{"formula": "sodium copper oxide Na2Cu3O6", "sg": "No. 12", "xc": "r2SCAN", "remark": "the magnetic order is undecided", "largest atomic moment [μB]": 0.21, "magnetisation [T]": 0.09, "size of the spin polarisation at Fermi level [%]": 99, "lead of parallel spins over the best other order [meV per magnetic atom]": 0.0}